{"formula": "cubic indium oxide", "case": "O–Hf complex (O_i–Hf_In), charge 0, spin 1/2, on the In site with 6 O at a mean 2.19 Å, about C1 symmetry, nucleus: In with 6 O at 2.10 to 2.23 Å, 2.1 Å from the atom with the most spin", "xc": "DD-PBE0 on HSE06 geometries", "remark": "this charge is never the stable one", "quadrupole coupling eQVzz/h of ¹¹⁵In [MHz]": 187, "net spin on the atom (in its Voronoi cell) [electrons]": -0.006}